Simulation summary

formula & symmetry & system & theory & remark & result \\
\hline
Cs$_8$I$_8$O$_{48}$PoSn$_7$ & P3 & - & r²SCANh & - & calculated band gap 3.23 eV \\
GeSi (0001) & P-6m2 & - & r²SCAN+rVV10 & - & ionization potential 4.66 eV \\
C$_3$SbSnTa$_2$Zr$_2$ & R3m & - & r²SCAN+rVV10 & - & formation energy -0.65 eV/atom \\
Ba$_2$Se$_5$Te & Pmmn & - & DFT (r2SCAN) & - & formation energy -1.23 eV/atom \\
Ac4TeSeS4 & P2/m & start: r²SCAN & G0W0 from r²SCAN & - & least direct gap by G0W0 from r2SCAN 3.61 eV; excess of the least direct gap over the band gap by G0W0 from r2SCAN 0.00 eV \\
MgO$_8$Pb$_2$Sn$_2$Zn$_7$ (001) & P1 & - & r²SCAN+rVV10 & - & surface energy 0.36 J/m2 \\
AgAsO$_3$ & F-43m & - & hybrid DFT (HSE06) & - & calculated least direct gap 1.30 eV; calculated band gap with spin-orbit coupling 1.06 eV \\
AuC$_2$HgTaTi$_2$ & P2/m & - & DFT (PBEsol) & - & density 11.98 g/cm³; energy above competing phases -14 meV/atom; states at Fermi level 0.45 per eV per atom \\
LaGdO3 & P3m1 & - & PBEsol, at the ground state's structure & - & estimated depth of Ce³⁺'s 5d level below the conduction band 0.32 eV \\
AgAu3Sc4O8 & R-3m & - & DFT (PBEsol) & - & bulk modulus 146 GPa \\
intermetallic IrCuGa$_3$ (10-10) & P3m1 & - & DFT (r2SCAN) & - & surface energy 1.02 J/m2 \\
intermetallic Ti$_9$Fe$_4$Ir$_3$Bi$_2$ & Imm2 & - & DFT (r2SCAN) & - & volume 16.4 Å³/atom \\
AsGaTeZn & Pmn2$_1$ & - & DD-r²SCANH with spin-orbit coupling & - & calculated band gap 1.41 eV \\
intermetallic BaMgIr & P4/nmm & compare: mixture & DFT-LDA & - & volume in LDA 23.31 Å³ per atom; formation energy in LDA -0.230 eV per atom \\
intermetallic TaMn$_4$Cu$_{27}$ & R3m & - & DFT (r2SCAN) & - & formation energy 0.08 eV/atom \\
LaB3C3 & Cmme & - & DFT (r2SCAN) & - & density 4.17 g/cm³; energy above competing phases 133 meV/atom; cohesive energy 6.77 eV/atom; states at Fermi level 0.07 per eV per atom \\
intermetallic CsZr$_4$In$_2$Ga$_2$ & Cmmm & - & DFT (r2SCAN) & - & largest atomic moment 0.34 μB; magnetisation 0.00 T; size of the spin polarisation at Fermi level 0.00 %; lead of parallel spins over the best other order -9.2 meV per magnetic atom \\
intermetallic CoPt$_3$Cu$_2$ & P4/mmm & - & DFT (r2SCAN) & - & bulk modulus 215 GPa \\
CuS$_3$Sc$_2$SeTl & P2/m & - & r²SCAN+rVV10 & - & volume 21.0 Å³/atom \\
CdGeLi$_2$O$_4$ & Pc & - & SCAN & - & magnetic moment 0.00 μB/atom \\
sodium zinc aluminum phosphide Na$_2$Zn$_2$Al$_7$P$_9$ & P3m1 & - & r²SCAN+rVV10, with faces that a learned potential relaxed and DFT didn't & - & formation energy of a 5 nm particle, from slabs that a learned potential relaxed and DFT didn't -0.493 eV per atom \\
Mg2Pt3O8 & P4332 & - & DFT (r2SCAN) & - & density 8.12 g/cm³; energy above competing phases 111 meV/atom; cohesive energy 4.58 eV/atom \\
Hf2Ta4Rh7GeSb5Te & P1 & (310) surface & DFT (r2SCAN) & may be polar & surface energy 1.76 J/m2 \\
OS$_5$Te$_{24}$Zn$_{30}$ & Cm & - & HSEsol & - & magnetic moment 0.00 μB/atom \\
thallium palladium oxide TlPd$_3$O$_4$ & Fm-3m & - & hybrid DFT (HSE06) & - & calculated band gap 2.64 eV \\
Ge$_3$Se$_4$ (20-1) & C2/m & - & DFT (r2SCAN) & - & work function 5.05 eV \\
NaLiNd7Al3O16 & Cm & - & GW (G0W0 from r²SCAN) & 4f levels left out & calculated band gap 4.60 eV \\
F$_4$Hg$_2$O$_3$S & P2$_1$/c & - & HSEsol & - & volume 14.5 Å³/atom \\
B3 beryllium telluride (110) & - & - & the study of adsorption in HSE06+D4 (starting from r²SCAN's structures) & - & adsorption energy of CO by HSE06+D4 -0.90 eV \\
intermetallic K$_2$Pt$_2$In & C2/c & - & r²SCAN+rVV10 & - & bulk modulus 47 GPa \\
La3MgRu9Rh6InAs48 & R-3 & - & DFT (r2SCAN) & - & formation energy -0.54 eV/atom \\
orthorhombic bismuth trisulfide & - & - & DFT (r2SCAN) & - & magnetic moment 0.00 μB/atom \\